{"formula": "gaseous GeCl3I", "case": "name: trichloroiodogermane", "xc": "ωB97X-D3(BJ)", "Ge Hirshfeld charge [e]": 0.36, "Hirshfeld charge on each Cl atom [e]": -0.12, "I Hirshfeld charge [e]": -0.02}
{"formula": "gaseous GeF4(py)", "case": "name: tetrafluoro(pyridine)germanium", "xc": "ωB97X-D3(BJ)", "Ge Hirshfeld charge [e]": 0.63, "lowest Hirshfeld partial charge on any F atom [e]": -0.26, "max. Hirshfeld charge on one F atom [e]": -0.24, "Hirshfeld charge on the pyridine ligand [e]": 0.33}
{"formula": "gaseous GeFI3⁻", "case": "doublet, anion of: fluorotriiodogermane", "xc": "ωB97X-D3(BJ)", "Ge Hirshfeld charge [e]": 0.19, "F Hirshfeld charge [e]": -0.28, "Hirshfeld charge on each I atom [e]": -0.30, "Hirshfeld atomic spin population of germanium": 0.24, "Hirshfeld atomic spin population of fluorine": 0.01, "integrated spin density on each I atom (Hirshfeld partitioning)": 0.25}
{"formula": "gaseous GeBrI3", "case": "name: bromotriiodogermane", "xc": "ωB97X-D3(BJ)", "Ge Hirshfeld charge [e]": 0.24, "Br Hirshfeld charge [e]": -0.10, "Hirshfeld charge on each I atom [e]": -0.05}
{"formula": "gaseous GeCl(NH2)2⁺", "case": "singlet, cation of: diamidochlorogermanium", "xc": "ωB97X-D3(BJ)", "Ge Hirshfeld charge [e]": 0.74, "Cl Hirshfeld charge [e]": 0.04, "Hirshfeld fragment charge of each amide (NH2) ligand [e]": 0.11}
{"formula": "gaseous GeOBr", "case": "name: bromooxogermanium", "xc": "ωB97X-D3(BJ)", "Ge Hirshfeld charge [e]": 0.45, "O Hirshfeld charge [e]": -0.36, "Br Hirshfeld charge [e]": -0.09, "Hirshfeld atomic spin population of germanium": 0.38, "Hirshfeld atomic spin population of oxygen": 0.40, "Hirshfeld atomic spin population of bromine": 0.22}
{"formula": "gaseous GeCl(NMe2)⁻", "case": "doublet, anion of: chloro(dimethylamido)germanium", "xc": "ωB97X-D3(BJ)", "Ge Hirshfeld charge [e]": -0.17, "Cl Hirshfeld charge [e]": -0.43, "dimethylamido ligand charge (Hirshfeld) [e]": -0.40, "Hirshfeld atomic spin population of germanium": 0.82, "Hirshfeld atomic spin population of chlorine": 0.06, "dimethylamido ligand spin population from Hirshfeld analysis": 0.12}
{"formula": "gaseous Ge(OH)3⁺", "case": "singlet, cation of: trihydroxogermanium", "xc": "ωB97X-D3(BJ)", "Ge Hirshfeld charge [e]": 0.95, "sum of the O and H Hirshfeld charges in each hydroxo ligand [e]": 0.02}
{"formula": "gaseous GeCl3I⁻", "case": "doublet, anion of: trichloroiodogermane", "xc": "ωB97X-D3(BJ)", "Ge Hirshfeld charge [e]": 0.20, "lowest Hirshfeld partial charge on any Cl atom [e]": -0.31, "max. Hirshfeld charge on one Cl atom [e]": -0.27, "I Hirshfeld charge [e]": -0.36, "Hirshfeld atomic spin population of germanium": 0.31, "minimum Hirshfeld atomic spin population ρ_s(Cl)": 0.07}
{"formula": "gaseous GeF4(NMe3)⁻", "case": "doublet, anion of: tetrafluoro(trimethylamine)germanium", "xc": "ωB97X-D3(BJ)", "Ge Hirshfeld charge [e]": 0.34, "lowest Hirshfeld partial charge on any F atom [e]": -0.34, "max. Hirshfeld charge on one F atom [e]": -0.30, "Hirshfeld charge on the trimethylamine ligand [e]": -0.02, "Hirshfeld atomic spin population of germanium": 0.56, "minimum Hirshfeld atomic spin population ρ_s(F)": 0.02}
{"formula": "gaseous GeCl3Br", "case": "name: bromotrichlorogermane", "xc": "ωB97X-D3(BJ)", "Ge Hirshfeld charge [e]": 0.40, "Hirshfeld charge on each Cl atom [e]": -0.11, "Br Hirshfeld charge [e]": -0.07}
{"formula": "gaseous GeMe3(NHMe)", "case": "name: trimethyl(methylamino)germane", "xc": "ωB97X-D3(BJ)", "Ge Hirshfeld charge [e]": 0.44, "least positive methyl ligand charge (Hirshfeld) [e]": -0.10, "highest Hirshfeld charge on any one methyl ligand [e]": -0.09, "Hirshfeld charge on the methylamido ligand [e]": -0.16}
{"formula": "gaseous GeFI3⁺", "case": "doublet, cation of: fluorotriiodogermane", "xc": "ωB97X-D3(BJ)", "Ge Hirshfeld charge [e]": 0.40, "F Hirshfeld charge [e]": -0.18, "lowest Hirshfeld partial charge on any I atom [e]": 0.18, "max. Hirshfeld charge on one I atom [e]": 0.30, "Hirshfeld atomic spin population of germanium": 0.01, "Hirshfeld atomic spin population of fluorine": 0.00}
{"formula": "gaseous GeH2(OMe2)", "case": "name: (dimethyl ether)dihydridogermanium", "xc": "ωB97X-D3(BJ)", "Ge Hirshfeld charge [e]": 0.03, "Hirshfeld charge of each terminal hydrogen attached directly to the central germanium [e]": -0.12, "Hirshfeld charge on the dimethyl ether ligand [e]": 0.21}
{"formula": "gaseous GeF3Br⁺", "case": "doublet, cation of: bromotrifluorogermane", "xc": "ωB97X-D3(BJ)", "Ge Hirshfeld charge [e]": 0.82, "Hirshfeld charge on each F atom [e]": -0.13, "Br Hirshfeld charge [e]": 0.56, "Hirshfeld atomic spin population of germanium": 0.02, "integrated spin density on each F atom (Hirshfeld partitioning)": 0.00, "Hirshfeld atomic spin population of bromine": 0.97}
{"formula": "gaseous GeH2Br2⁺", "case": "doublet, cation of: dibromogermane", "xc": "ωB97X-D3(BJ)", "Ge Hirshfeld charge [e]": 0.50, "Hirshfeld charge on each H atom [e]": 0.03, "Hirshfeld charge on each Br atom [e]": 0.22, "Hirshfeld atomic spin population of germanium": 0.01, "integrated spin density on each H atom (Hirshfeld partitioning)": 0.00, "integrated spin density on each Br atom (Hirshfeld partitioning)": 0.50}